Y₃Au₃Sb₄ (I4̄3d, No. 220)
functional: hybrid DFT (HSE06)
calculated Eg (direct): 1.13 eV
calculated band gap with SOC: 0.89 eV

perovskite KMgF3 (Pm-3m)
functional: DFT (r2SCAN)
magnetic moment per atom: 0.00 μB per atom

La₂BiTe (I4₁/amd, No. 141)
functional: DFT-PBEsol
bulk elastic modulus: 58 GPa

stannite CuZn2InS4 (I-42m), (110) surface
functional: DFT (r2SCAN)
surface energy: 0.54 J/m2

In₂Bi (P6₃/mmc, No. 194), (112̄0) slab
functional: DFT (r2SCAN)
remark: on (11−20), next to In
activation barrier Ea for H₂O(ads) dissociation calculated with the r2SCAN functional: 1.17 eV
energy barrier for dissociating gaseous H₂O on the surface (r²SCAN): 0.98 eV
final-state energy for H₂O dissociation onto adjacent sites (r2SCAN): 0.16 eV
r²SCAN transition state energy for dissociative chemisorption of H₂O: 0.983 eV

TlTmTe₂ (R3̄m, No. 166)
functional: the free ion's multiplets
μ_eff (free f ion, 300 K): 7.6 μB

Ag4O3 (I41/amd), (114) surface
functional: DFT (r2SCAN)
surface energy: 0.77 J/m2

La2Pd2O5 (P42/m), (110) surface
functional: DFT (r2SCAN)
surface energy: 1.26 J/m2

CrZn₁₅Ge₁₆P₃₂ (I4̄, No. 82)
functional: hybrid DFT (HSE06)
calculated E_gap: 1.13 eV

orthorhombic SiSe2 (Ibam), Cl on Se's site
functional: r2SCAN+rVV10, against HSE06's band edges
donor transition level below the conduction band minimum: 1.26 eV
acceptor level position above Ev: 1.96 eV
ionisation energy of the defect's deepest level with respect to the closer band edge: 1.26 eV

ScGe₂ (Cmcm, No. 63), (131) slab
functional: DFT-PBEsol
surface energy: 1.23 J/m2

CdAlCl4 (P-1)
functional: r2SCAN+rVV10
shear modulus: 6 GPa
Young's modulus (Y): 15 GPa